{"formula": "TaC", "sg": "Fm-3m", "case": "dissolved W, rich limits set by the pure elements or spontaneous vacancies, ignoring other compounds", "xc": "RPBE on r2SCAN geometries", "remark": "not checked against measurements", "equilibrium activation energy of diffusion as an interstitial, from its most stable site (Ta-rich) [eV]": 10.90, "equilibrium activation energy of diffusion as an interstitial, from its most stable site (C-rich) [eV]": 11.32}
{"formula": "bulk crystalline GaF3", "sg": "R-3c", "case": "etch reaction GaF3(s) + NH3(g) → GaF3(NH3)(g)", "xc": "r2SCAN+rVV10", "overall reaction energy per atom removed [eV]": 1.19}
{"formula": "LaSi2", "sg": "I41/amd", "case": "Si vacancy", "xc": "DFT (PBEsol)", "remark": "the same calculation in r2SCAN missed its lab check on diffusion in compounds", "effective formation energy (stoichiometric crystal at 300 °C) [eV]": 1.03}
{"formula": "a-Rh80O20", "case": "structure obtained by quenching the liquid", "xc": "LDA on PBEsol geometries", "remark": "a learned potential made the glass", "density of states at the Fermi level [states/(eV atom)]": 1.3}
{"formula": "excess fluorine atom in a-Ta36Si14N50", "case": "in one cell, at the most stable site, with nearby atoms Ta 2.05, Ta 2.19, N 2.42 Å away", "xc": "r2SCAN meta-GGA", "remark": "a learned potential made the glass", "vibrational frequency of F in the fixed host (lowest of three modes) [cm⁻¹]": 280, "vibrational frequency of F in the fixed host (middle of three modes) [cm⁻¹]": 357, "vibrational frequency of F in the fixed host (highest of three modes) [cm⁻¹]": 480}
{"formula": "HN(CH3)2(a) → N(CH3)2(a) + H(a) on the Rh(111) facet", "xc": "harmonic transition-state theory on RPBE//rev-vdW-DF2", "log10 of the forward rate constant in s⁻¹ (200 °C)": 2.4, "log10 of the forward rate constant in s⁻¹ (300 °C)": 4.3, "log10 of the forward rate constant in s⁻¹ (400 °C)": 5.8, "log10 of the backward rate constant in s⁻¹ (300 °C, per site at unit coverages)": 6.4, "log10 of the reaction probability per collision from the gas (300 °C)": -9.7}
{"formula": "polar orthorhombic (Pca21) HfO2 with Al on 6.25% of the cation sites and Nb on 6.25% of the cation sites", "case": "stress-free, one quasi-random Hf28Al2Nb2O64 cell, uniform polarization reversal through the tetragonal structure", "xc": "r2SCAN+rVV10", "remark": "the tetragonal structure is distorted", "volume per cation site (at the transition state) [Å³]": 33.24, "calculated band gap (at the transition state) [eV]": 3.70}
{"formula": "hydroxylated (101) face of α-cristobalite (SiO2) bearing 4.9 Q³ silanols per nm²", "case": "etch step (*O)3SiF + MeOH(g) → (*O)2SiF(OCH3) + *OH (MeOH breaking the Si-O back bond), in-plane cell area of 1.63 nm²", "xc": "HSE06-D3(BJ)//r2SCAN+rVV10 with a CCSD(T) cluster correction", "remark": "not checked against measurements", "adsorption energy before reaction (negative if bound) [eV]": -0.71, "reaction energy (from the separated reactants to the product) [eV]": 0.51}
{"formula": "the second transition state in the aqueous cleavage of the Si-N bond of Si(NH2)3-N(SiH3)2 (a cluster model of silicon nitride) by NH2OH (by its O)", "case": "3 further explicit waters, etchant at 1 mol/L, associative path; at this point: H transfer", "xc": "ωB97M-V/SMD//B3LYP-D4", "Si-N Wiberg bond order (bond to the leaving group)": 0.66, "intrinsic atomic orbital charge on the central Si [e]": 1.71, "intrinsic atomic orbital charge on the leaving N [e]": -1.33}
{"formula": "amorphous InGaZnO4 of low density (5.53 g/cm³)", "case": "random O atom, defect-free", "xc": "r2SCAN with half a core hole", "remark": "such values missed their lab check; a learned potential made the glass", "onset of the O K-edge absorption (where the cross-section reaches 0.25 Mb, with 1 eV broadening, calibrated to ZnO's measured peak, mean over the 3 sites where it's bonded to 2 In and 2 Zn) [eV]": 531.44, "onset of the O K-edge absorption (where the cross-section reaches 0.25 Mb, with 1 eV broadening, calibrated to ZnO's measured peak, mean over the 8 sites where it's bonded to 1 In, 1 Ga and 1 Zn) [eV]": 531.71, "onset of the O K-edge absorption (where the cross-section reaches 0.25 Mb, with 1 eV broadening, calibrated to ZnO's measured peak, mean over the 3 sites where it's bonded to 1 In, 1 Ga and 2 Zn) [eV]": 532.30, "centroid of the O K-edge absorption (over 528 to 548 eV, with 1 eV broadening, calibrated to ZnO's measured peak, mean over 32 sites) [eV]": 538.81, "centroid of the O K-edge absorption (over 528 to 548 eV, with 1 eV broadening, calibrated to ZnO's measured peak, lowest of 32 sites) [eV]": 538.30, "centroid of the O K-edge absorption (over 528 to 548 eV, with 1 eV broadening, calibrated to ZnO's measured peak, highest of 32 sites) [eV]": 539.28}
{"formula": "Si2H6 adsorbed on a freestanding MoS2 monolayer with one S vacancy per 16 top-layer S sites", "case": "coverage 0.72 per nm², reacted: split into SiH2 (on Mo) and SiH4 (unbound), 1 Si-H and 1 Si-Si bonds opened and 1 Si-H bond formed", "xc": "RPBE-D3//r2SCAN+rVV10", "remark": "not checked against measurements; other products may be lower", "reactive adsorption energy from the gas (negative if exothermic) [eV]": -1.09}
{"formula": "rutile TiO2 with 4 interstitial H and 1 Ti vacancy in 8 formula units", "case": "lowest-energy configuration found, relaxed to zero stress, space group P1, parent rutile axes with a ≤ b", "xc": "DFT-LDA", "remark": "not checked against measurements", "lattice constant a [Å]": 4.569, "lattice constant b [Å]": 4.600, "lattice constant c [Å]": 2.919, "volume per formula unit [Å³]": 30.66, "largest deviation of a cell angle from 90° [degrees]": 1.2}
{"formula": "F/Si(100)-(2×1) with F-Si-Si-F dimers", "case": "etch step (*Si)2(*SiF)SiF + H2O(g) → (*Si)2SiF(OH) + *SiHF (H2O breaking the Si-Si dimer bond), in-plane cell area of 1.18 nm²", "xc": "RPBE//r2SCAN+rVV10", "remark": "not checked against measurements", "adsorption energy before reaction (negative if bound) [eV]": -0.01, "reaction energy (from the separated reactants to the product) [eV]": -0.52}
{"formula": "zincite (ZnO)", "case": "antimony substitutional on zinc, charge +2, spin 1/2, about C3v symmetry, nucleus: O with 1 Sb at 1.99 Å and 3 Zn at 2.08 to 2.10 Å, 1.99 Å from the atom with the most spin, mean of 3 alike", "xc": "r2SCAN on HSE06 geometries", "remark": "this charge is never the stable one", "quadrupole coupling eQVzz/h of ¹⁷O [MHz]": -3.76, "net spin on the atom (in its Voronoi cell) [electrons]": 0.138}
{"formula": "gas-phase reaction W(CO)5(CNMe) → W(CO)5 + CNMe", "case": "CNMe: methyl isocyanide", "xc": "PBE0-D3(BJ)", "remark": "this method missed its lab check", "bond dissociation enthalpy at 298 K [kJ/mol]": 217.4, "reaction entropy at 298 K and 1 bar [J/(mol K)]": 155}
{"formula": "bcc Mo Σ19 (116)[1-10] symmetric tilt grain boundary containing Al", "case": "1 solute atom per 0.61 nm²", "xc": "r2SCAN meta-GGA", "remark": "only its sign was checked against measurements", "Rice-Wang change in the work of separation per solute atom (negative if embrittling) (solute at its most stable site on either fracture surface) [eV]": -0.58, "change in the work of separation per area (solute at its most stable site on either fracture surface) [J/m²]": -0.15}
{"formula": "AlNi", "sg": "Pm-3m", "case": "Cl_i migration", "xc": "PBEsol on rescaled r2SCAN geometries", "remark": "not checked against measurements; the small cell strains the interstitial, raising its energy; the small cell strains the saddle, raising its energy", "migration barrier for diffusion in three dimensions (without zero-point energy) [eV]": 0.26, "migration barrier for diffusion in three dimensions (with zero-point energy from r2SCAN) [eV]": 0.25}
{"formula": "4H-SiC", "sg": "P63mc", "case": "interstitial H, 4H polytype, charge -1", "xc": "PBEsol (partly with r2SCAN force constants) + T-matrix", "remark": "not checked against measurements; the defect's scattering is probably a little low; a weak resonance can come from the cell's size", "resonant phonon-scattering frequency [THz]": 6.8}
{"formula": "reaction C2H2* → 2 CH* on Si-terminated tetragonal MoSi2(112) precovered with 7.3 Si per nm²", "case": "A = 1.24 nm²", "xc": "RPBE//rev-vdW-DF2", "remark": "the barrier may be too high, as the path starts above the reactants' lowest state; the surface itself rearranges; counts from the reactant's rearranged layer; the top may be too high, as its layer is in a higher form than the reactant's; the search may have missed a lower arrangement of the layer", "reverse activation barrier from the separately adsorbed products [eV]": 1.52, "energy of the transition state relative to the gas-phase reactant [eV]": 0.06, "energy of the transition state less that on the clean surface, both relative to the gas [eV]": 0.57}
{"formula": "wz-Zn0.67Mg0.33O alloyed with S at an anion fraction of 4.17%", "case": "zero external stress, random alloy modelled by one Zn32Mg16O46S2 SQS", "xc": "r2SCAN+rVV10", "remark": "not checked against measurements", "lattice constant a [Å]": 3.262, "lattice constant c [Å]": 5.194}
{"formula": "EtCOOH adsorbed on bare Cu2O(111)", "case": "coverage 0.81 per nm², intact", "xc": "HSE06-D3//r2SCAN+rVV10", "adsorption energy (negative if bound) [eV]": -1.75}
{"formula": "non-crystalline Si3N4 with 4.3 surface NH2 and 4.3 surface NH per square nanometer", "case": "reaction C2H3O2* + H2 → AcOH + H* at a full inhibitor layer of acetic acid (bound by AcOH + NH2* → C2H3O2* + NH3; 4.3 per nm²), surface cell area 1.16 nm², p = 10 Pa", "xc": "transition-state theory on optB88-vdW//r2SCAN+rVV10", "remark": "r2SCAN+rVV10 missed its lab check on layers' densities and losses; its edge-sharing tetrahedra may be unusually reactive; one patch of a glass that a learned potential made; the loss may only thin the layer; the slab has a lower form", "log10 of the net rate per site in s⁻¹, ignoring competing reactions (150 °C)": -22.0, "log10 of the net rate per site in s⁻¹, ignoring competing reactions (250 °C)": -17.5, "log10 of the net rate per site in s⁻¹, ignoring competing reactions (350 °C)": -14.4, "log10 of the net rate per site in s⁻¹, ignoring competing reactions (450 °C)": -12.2}
{"formula": "clean TiN (100) facet", "case": "reaction C4H12NSi* + H2O → C4H13NOSi + H* at a full inhibitor layer of bis(dimethylamino)dimethylsilane (bound by SiMe2(NMe2)2 → SiC4H12N* + C2H6N*; 1.1 per nm²), supercell area of 1.78 nm²", "xc": "rev-vdW-DF2//r2SCAN+rVV10", "remark": "r2SCAN+rVV10 missed its lab check on layers' densities and losses; from a constrained structure, not a true saddle; its electronic state is in doubt", "transition-state energy (relative to the separated reactants) [eV]": 1.72}
{"formula": "fluorinated α-Al2O3(0001) with 15.3 F/nm²", "case": "reaction AlI2* + F* + HI(g) → AlI3* + HF(g) at a top Al atom (originally bonded to 3 O and 3 F), cell area 1.37 nm²", "xc": "r2SCAN+rVV10", "remark": "not checked against measurements", "reaction energy of the ligand's uptake [eV]": 0.99}
{"formula": "amorphous In-Ga-Zn-O (In:Ga:Zn = 2:2:1)", "case": "Zn atom (bonded to 4 O at 1.89 to 2.02 Å), pristine structure from quench run 3", "xc": "LAK on r2SCAN geometries", "remark": "such values missed their lab check; a learned potential made the glass", "quadrupole coupling C_Q of ⁶⁷Zn [MHz]": -25.4}
{"formula": "intermediate in the aqueous cleavage of the Ga-P bond of Ga(OH)2(H2O)-PH2 (a cluster model of GaP) by water", "case": "4 further explicit waters, in pure water, hydrolysis; at this point: with the bond whole and no new group other than water on the metal", "xc": "ωB97M-V/SMD//B3LYP-D4", "Ga-P Wiberg bond order (bond to the leaving group)": 0.43, "intrinsic atomic orbital charge on the central Ga [e]": 1.21, "intrinsic atomic orbital charge on the leaving P [e]": 0.23}
{"formula": "clean Cu(111) surface after addition of 1.5 F/nm²", "case": "recoil ejection of F from the surface, outermost F atom with 3 F-Cu bonds to the surface, recoil along the outward surface normal, 0.66 nm² cell, 0 K", "xc": "r2SCAN molecular dynamics", "remark": "this method missed its lab check on differences between elements' cohesive energies; may be off, as the trajectory didn't conserve energy well; the fragment may still share charge with the slab where its flight was stopped; from the kinematics of one elastic head-on hit from behind, so not a sputtering threshold", "minimum He ion energy to give the threshold recoil [eV]": 7.40, "minimum Ne ion energy to give the threshold recoil [eV]": 4.26, "minimum Ar ion energy to give the threshold recoil [eV]": 4.87, "minimum Kr ion energy to give the threshold recoil [eV]": 7.06, "minimum Xe ion energy to give the threshold recoil [eV]": 9.63, "minimum electron energy to give the threshold recoil [keV]": 35.6}
{"formula": "a free-standing (010) film of 2 cation layers cut from non-polar orthorhombic (Pbcn) ZrO2", "case": "indexed on a 5.0 × 5.6 × 5.2 Å cell, bare", "xc": "HSE06 on r2SCAN+rVV10 geometries", "remark": "not checked against measurements", "energy of the crystal that it was cut from relative to the bulk monoclinic (P21/c) phase [meV per cation]": 112.1}
{"formula": "gas-phase MoOCl(OH) fragmenting into MoCl(OH) and atomic oxygen", "xc": "ωB97M-V//ωB97X-D3(BJ)", "remark": "not checked against measurements", "bond dissociation energy at 0 K [eV]": 6.59}
{"formula": "single Mo atom adsorbed on a pseudomorphic Ru bilayer on Ir(111)", "xc": "DFT (PBEsol)", "remark": "the same calculation in r2SCAN+rVV10 missed its lab check on metal adatoms; the added element's arrangement is assumed", "adsorption energy from the free atom (negative if bound) [eV]": -6.136}
{"formula": "Al(CH3)2F/W(110)", "xc": "rev-vdW-DF2", "remark": "a bond is so stretched that an adsorbate may be little more than its pieces; some starts fell apart, so it may be short-lived", "shortest bond from adsorbate Al to surface W [Å]": 2.59, "shortest bond from adsorbate C to surface W [Å]": 2.36, "shortest bond from adsorbate H to surface W [Å]": 2.01, "C-H bond length within the adsorbate [Å]": 1.16, "Al-F bond length within the adsorbate [Å]": 1.67}
{"formula": "gaseous CClBrI", "case": "name: bromochloroiodomethyl radical", "xc": "ωB97M-V//ωB97X-D3(BJ)", "C 2p share of the extra electron's orbital in the relaxed anion [%]": 36, "C 2s share of the extra electron's orbital in the relaxed anion [%]": 19, "I 5p share of the extra electron's orbital in the relaxed anion [%]": 18, "Br 4p share of the extra electron's orbital in the relaxed anion [%]": 13, "Cl 3p share of the extra electron's orbital in the relaxed anion [%]": 11, "root-mean-square radius of the extra electron's orbital in the relaxed anion [Å]": 2.0}